Calculated properties

Calculations on gaseous IrCp(CNMe) (name: (cyclopentadienyl)(methyl isocyanide)iridium) with binary-encounter-Bethe (BEB) theory on G0W0 levels//ωB97X-D3(BJ) (remark: not checked against measurements; a ground state's spin is unsure) yield a total electron-impact ionization cross section at 50 eV of 27.8 Å², a total electron-impact ionization cross section at 70 eV of 28.7 Å², a total electron-impact ionization cross section at 100 eV of 27.5 Å², a total electron-impact ionization cross section at 200 eV of 21.6 Å², a total electron-impact ionization cross section at 500 eV of 12.6 Å² and a total electron-impact ionization cross section at 1000 eV of 7.59 Å².

Calculations on gaseous Ru(CNMe) (name: (methyl isocyanide)ruthenium) with binary-encounter-Bethe (BEB) theory on G0W0 levels//ωB97X-D3(BJ) (remark: not checked against measurements) yield a total electron-impact ionization cross section at 50 eV of 16.8 Å², a total electron-impact ionization cross section at 70 eV of 17.2 Å², a total electron-impact ionization cross section at 100 eV of 16.4 Å², a total electron-impact ionization cross section at 200 eV of 12.9 Å², a total electron-impact ionization cross section at 500 eV of 7.55 Å² and a total electron-impact ionization cross section at 1000 eV of 4.57 Å².

Calculations on gaseous CoH(cod) (name: (1,5-cyclooctadiene)hydridocobalt) with binary-encounter-Bethe (BEB) theory on G0W0 levels//ωB97X-D3(BJ) (remark: not checked against measurements; a ground state's spin is unsure) yield a total electron-impact ionization cross section at 50 eV of 23.9 Å², a total electron-impact ionization cross section at 70 eV of 25.5 Å², a total electron-impact ionization cross section at 100 eV of 25.2 Å², a total electron-impact ionization cross section at 200 eV of 20.7 Å², a total electron-impact ionization cross section at 500 eV of 12.7 Å² and a total electron-impact ionization cross section at 1000 eV of 7.84 Å².

With binary-encounter-Bethe (BEB) theory on G0W0 levels//ωB97X-D3(BJ), we obtain for gaseous Ru(MeCp) (name: (methylcyclopentadienyl)ruthenium) (remark: not checked against measurements) a total electron-impact ionization cross section at 50 eV of 24.2 Å², a total electron-impact ionization cross section at 70 eV of 24.9 Å², a total electron-impact ionization cross section at 100 eV of 23.8 Å², a total electron-impact ionization cross section at 200 eV of 18.6 Å², a total electron-impact ionization cross section at 500 eV of 10.9 Å² and a total electron-impact ionization cross section at 1000 eV of 6.55 Å².

With binary-encounter-Bethe (BEB) theory on G0W0 levels//ωB97X-D3(BJ), we obtain for gaseous InH(NEtMe) (name: (ethylmethylamido)hydridoindium) (remark: not checked against measurements) a total electron-impact ionization cross section at 50 eV of 16.1 Å², a total electron-impact ionization cross section at 70 eV of 16.9 Å², a total electron-impact ionization cross section at 100 eV of 16.4 Å², a total electron-impact ionization cross section at 200 eV of 13.1 Å², a total electron-impact ionization cross section at 500 eV of 7.78 Å² and a total electron-impact ionization cross section at 1000 eV of 4.76 Å².

With binary-encounter-Bethe (BEB) theory on G0W0 levels//ωB97X-D3(BJ), we obtain for gaseous Rh(MeCp)2 (name: bis(methylcyclopentadienyl)rhodium) (remark: not checked against measurements) a total electron-impact ionization cross section at 50 eV of 37.5 Å², a total electron-impact ionization cross section at 70 eV of 39.1 Å², a total electron-impact ionization cross section at 100 eV of 37.7 Å², a total electron-impact ionization cross section at 200 eV of 29.7 Å², a total electron-impact ionization cross section at 500 eV of 17.3 Å² and a total electron-impact ionization cross section at 1000 eV of 10.5 Å².

Calculations on gaseous Zn(NMe2) (name: (dimethylamido)zinc) with binary-encounter-Bethe (BEB) theory on G0W0 levels//ωB97X-D3(BJ) (remark: not checked against measurements) yield a total electron-impact ionization cross section at 50 eV of 11.3 Å², a total electron-impact ionization cross section at 70 eV of 12.0 Å², a total electron-impact ionization cross section at 100 eV of 11.8 Å², a total electron-impact ionization cross section at 200 eV of 9.80 Å², a total electron-impact ionization cross section at 500 eV of 6.15 Å² and a total electron-impact ionization cross section at 1000 eV of 3.88 Å².

With binary-encounter-Bethe (BEB) theory on G0W0 levels//ωB97X-D3(BJ), we obtain for gaseous W(CO)4(PH3) (name: tetracarbonyl(phosphine)tungsten) (remark: not checked against measurements) a total electron-impact ionization cross section at 50 eV of 22.4 Å², a total electron-impact ionization cross section at 70 eV of 23.8 Å², a total electron-impact ionization cross section at 100 eV of 23.4 Å², a total electron-impact ionization cross section at 200 eV of 19.0 Å², a total electron-impact ionization cross section at 500 eV of 11.4 Å² and a total electron-impact ionization cross section at 1000 eV of 6.97 Å².